Simulation summary

Formula, Space group, Case, Theory, Remark, Result
alpha-quartz silica, P3₂21, "Ge_Si-Sn_Si associate, charge -1, spin 1/2, about C1 symmetry, nucleus: O with 1 Ge at 1.71 Å and 1 Sn at 2.08 Å, 2.08 Å from the atom with the most spin", PBEsol on HSE06 geometries, "a lower, rearranged state exists", isotropic ¹⁷O hyperfine coupling a -109 MHz; axial ¹⁷O hyperfine coupling b (A∥ = a + 2b) -37.0 MHz; net spin on the atom (in its Voronoi cell) 0.232 electrons
gas-phase dissociative ionization e⁻ + NbCl4(OtBu) → NbCl3(OtBu) + Cl⁺ + 2 e⁻, -, -, r²SCAN-D4//ωB97X-D3(BJ), not checked against measurements, thermochemical threshold energy at 0 K 16.46 eV
(2×2) adatom and rest-atom reconstruction of bare Si(111), -, "C atom (bonded to H and 2 C, and to Si of the surface) of intact adsorbed pyridine, surface concentration Γ = 0.65 nm⁻²", r²SCAN ΔSCF on r²SCAN+rVV10 geometries, the real surface's full reconstruction is left out, "core-level C 1s binding energy (from the vacuum level of the adsorbate-free surface, calibrated to one measured line) 289.12 eV"
"hydroxyl-covered m-HfO₂(-111) with terminal OH at 2.3/nm², bridging OH at 2.3/nm² and H₂O at 2.3/nm²", -, "surface O atom (bonded to 3 Hf, and to Hf of the adsorbate; 1.2 Å below the adsorbate-free surface's top heavy atom) beside intact adsorbed HfCl4, surface concentration Γ = 0.76 nm⁻²", PBEsol ΔSCF on r²SCAN+rVV10 geometries, "its lab check passed, but had no case like this; a bond of the surface opens", "core-level O 1s binding energy (from the vacuum level of the adsorbate-free surface, calibrated to one measured line) 535.41 eV; core-level O 1s binding-energy shift (relative to the substrate's own line) 0.53 eV"
an intermediate of the gas-phase ligand exchange YCl3 + AlH(CH3)2 → YHCl2 + Al(CH3)2Cl, -, "singlet, with both the old and the new bonds", ωB97X-D3(BJ), -, entropy at 298 K and 1 bar relative to the separated reactants -157.6 J/(mol K); Y-Al distance (additional bond between the two reactants) 3.17 Å; Y-Al Mayer bond order (additional bond between the two reactants) 0.16; total Hirshfeld charge on the first reactant's atoms 0.03 e
alpha-Al2O3, R-3c, "Zn on Al's site next to a vacancy of O, charge 0, spin 1/2, about C1 symmetry, nucleus: O with 3 Al at 1.80 to 1.94 Å and 1 Zn at 2.17 Å, 2.17 Å from the atom with the most spin", hybrid DFT (HSE06), -, isotropic ¹⁷O hyperfine coupling a -23.6 MHz; axial ¹⁷O hyperfine coupling b (A∥ = a + 2b) -5.13 MHz; net spin on the atom (in its Voronoi cell) 0.031 electrons; net s spin on the atom (in its PAW sphere) 0.003 electrons; net p spin on the atom (in its PAW sphere) 0.024 electrons
bare (110)-oriented tantalum surface, -, "ordered monolayer of the phosphonic acid C11H25O3P (R-PO(OH)2 → RPO3H* + ½ H2, R = undecyl)", rev-vdW-DF2, "not checked against measurements; a small difference, which magnifies errors", "reaction energy per added molecule (on going from 3.72 to 4.35 per nm², negative if favourable) -3.5 eV; reaction energy per added molecule (on going from 4.35 to 5.21 per nm², negative if favourable) -3.5 eV"
CHCCHCC* on Al/Co-terminated CoAl(110) precovered with 3.3 I*/nm², -, slab area 0.91 × 10⁻¹⁴ cm² per cell, rev-vdW-DF2, -, net Bader charge on the adsorbate -2.08 e; work function change on adsorption -0.08 eV; highest harmonic wavenumber of the adsorbate 3030 cm-1
the reaction SiH3N(CH3)2* → N(CH3)2* + SiH3* on Ni/Si-terminated NiSi(111) precovered with 1.9 (Cp) per nm², -, 1.54 nm² cell, harmonic transition-state theory on rev-vdW-DF2, "this method missed its lab check on clean surfaces' barriers; an adsorbed state may be short-lived; a lower path, on which other bonds change too, may exist; may be too fast, as any rise to the separated fragments isn't counted", log10 of the forward rate constant in s⁻¹ (200 °C) 8.0; log10 of the forward rate constant in s⁻¹ (300 °C) 8.7; log10 of the forward rate constant in s⁻¹ (400 °C) 9.2
gaseous Cr(CO)4(OH2)⁻, -, "doublet, anion of: aquatetracarbonylchromium", ωB97X-D3(BJ), -, zero-point energy 1.558 eV
amorphous phase of In-Ga-Zn-O with 2:3:1 cation stoichiometry, -, "O atom (bonded to 3 In and 1 Ga; 2.55 Å from the defect) at an O vacancy holding one H (charge +1; as H on metal; the missing O was bonded to 3 In and 1 Ga; nearest metals In at 2.3 Å, In at 2.4 Å, Ga at 2.4 Å, In at 2.5 Å and Ga at 2.8 Å)", DFT (r2SCAN), such values missed their lab check; a learned potential made the glass, quadrupole coupling C_Q of ¹⁷O 2.81 MHz; field-gradient asymmetry η 0.29
"4H-SiC(0001) fully terminated by OH on the top-layer Si atoms, one per atom", -, "reaction O-H* + InMe3 → O-InMe2* + CH4 (first ligand exchange), simulation box cross-sectional area: 0.98 nm2", rev-vdW-DF2//r²SCAN+rVV10, r2SCAN+rVV10 missed its lab check on barriers; on the hexagonally stacked one of this polytype's two terraces, "activation barrier (from the adsorbed state) 0.56 eV; transition-state energy (relative to the separated reactants) 0.01 eV; reverse barrier (from the adsorbed products) 1.72 eV; overall barrier (largest rise from any state to a later one, desorption included) 0.56 eV"
monolayer MoS₂ capped with amorphous HfO₂, -, "O dangling bond (backed by two Hf) (charge 0; spin moment 1 μB; 1.2 Å into the amorphous HfO2 from the interface; nearest its centre are O at 0.0 Å, Hf at 2.1 Å and Hf at 2.2 Å) in a stack", PBEsol on HSE06+D3(BJ) geometries, atoms' shifts narrowly missed their lab check; one small model of the interface, "initial-state O 1s binding-energy shift caused by the defect (one atom 0.0 Å from the defect's centre) 0.00 eV; initial-state Hf 4f binding-energy shift caused by the defect (one atom 2.1 Å from the defect's centre) -0.17 eV; initial-state Hf 4f binding-energy shift caused by the defect (one atom 2.2 Å from the defect's centre) -0.11 eV; initial-state O 1s binding-energy shift caused by the defect (one atom 2.5 Å from the defect's centre) 0.28 eV; initial-state O 1s binding-energy shift caused by the defect (mean over 2 atoms 2.7 Å from the defect's centre, the lower in value of 2 sorts there) -0.14 eV; initial-state O 1s binding-energy shift caused by the defect (one atom 2.7 Å from the defect's centre, the higher in value of 2 sorts there) 0.15 eV"
h-boron nitride, -, "B_N-O_N associate, at the measured lattice, charge 0, spin 1/2, about C1 symmetry, nucleus: O with 3 B at 1.44 to 1.53 Å, part of the defect, 2.62 Å from the atom with the most spin", DD-PBE0 on HSE06 geometries, -, isotropic ¹⁷O hyperfine coupling a 0.51 MHz; axial ¹⁷O hyperfine coupling b (A∥ = a + 2b) -1.36 MHz; quadrupole coupling eQVzz/h of ¹⁷O 4.76 MHz; net spin on the atom (in its Voronoi cell) 0.011 electrons
Ru(0001) with no preadsorbed species, -, "band of the up-and-down vibration of H bonded to three Ru (one mode per cell) at the reacting site after the step H2O → OH* + H* (H2O dissociates at a bond to H), computational cell 1.0 nm² in area", DFT-PBEsol, not checked against measurements; the product may have lower forms, "infrared intensity (per cell, field normal to the surface) 0.1 km/mol"
Zn-Ti co-doped wurtzite Al₀.₆₇Sc₀.₃₃N with 2.08% Zn and 2.08% Ti on the cation sites, -, "fully relaxed, one Al₃₀Sc₁₆TiZnN₄₈ SQS, uniform switching through the layered hexagonal (P6_3/mmc) structure", DFT-PBEsol, the same calculation in r2SCAN+rVV10 missed its lab check; real films switch at far lower fields, intrinsic coercive field from the path's steepest slope (forward) 7.7 MV/cm; intrinsic coercive field from the path's steepest slope (backward) 6.8 MV/cm